Calculated properties

[r2SCAN with spin–orbit coupling] orthorhombic ZnCaBaTe₃ [Cmcm]: intrinsic Seebeck coefficient at 900 K with DOS scattering = -555 μV K⁻¹
[HSE06 with spin–orbit coupling] AgIO4 [I41/a]: intrinsic Seebeck coefficient at 900 K with DOS scattering = -846 μV K⁻¹
[r2SCAN with spin–orbit coupling] monoclinic ScBiSe₃ [P2₁/m] (remark: The undoped crystal's own electrons and holes change the coefficient by 10 μV/K or more up to 10¹⁸ per cm³ at 600 K and up to 10¹⁹ at 900 K, and the second set's often at heavier doping and lower temperature too. Those values hang on the gap, and on giving electrons and holes the same relaxation time. r2SCAN usually makes a gap too narrow. HSE06 gives these bands a gap of 0.84 eV): intrinsic Seebeck coefficient at 300 K with DOS scattering = -314 μV K⁻¹, intrinsic Seebeck coefficient at 600 K with DOS scattering = -74 μV K⁻¹, intrinsic Seebeck coefficient at 900 K with DOS scattering = -25 μV K⁻¹
[HSE06 with spin–orbit coupling] triclinic NiY₆Br₁₀ [P1̄]: intrinsic Seebeck coefficient at 600 K with DOS scattering = -482 μV K⁻¹, intrinsic Seebeck coefficient at 900 K with DOS scattering = -369 μV K⁻¹
[r2SCAN with spin–orbit coupling] trigonal Bi₂CaBa₃O₉ [P3̄m1] (remark: The undoped crystal's own electrons and holes change the coefficient by 10 μV/K or more up to 10¹⁹ per cm³ at 600 K and up to 10²⁰ at 900 K, and the second set's often at heavier doping and lower temperature too. Those values, of which some even have their sign reversed, hang on the gap, and on giving electrons and holes the same relaxation time. r2SCAN usually makes a gap too narrow. HSE06 gives these bands a gap of 1.38 eV): intrinsic Seebeck coefficient at 300 K with DOS scattering = -851 μV K⁻¹, intrinsic Seebeck coefficient at 600 K with DOS scattering = -396 μV K⁻¹, intrinsic Seebeck coefficient at 900 K with DOS scattering = -250 μV K⁻¹
[HSE06 with spin–orbit coupling] tetragonal GaInCu₂Te₄ [I4̄2m]: intrinsic Seebeck coefficient at 300 K with DOS scattering = -688 μV K⁻¹, intrinsic Seebeck coefficient at 600 K with DOS scattering = -432 μV K⁻¹, intrinsic Seebeck coefficient at 900 K with DOS scattering = -316 μV K⁻¹
[r2SCAN with spin–orbit coupling] monoclinic SnI₂ [C2/m]: intrinsic Seebeck coefficient at 900 K with DOS scattering = -681 μV K⁻¹
[HSE06 with spin–orbit coupling] orthorhombic Ag₂GeO₃ [Cmc2₁]: intrinsic Seebeck coefficient at 600 K with DOS scattering = -1008 μV K⁻¹, intrinsic Seebeck coefficient at 900 K with DOS scattering = -675 μV K⁻¹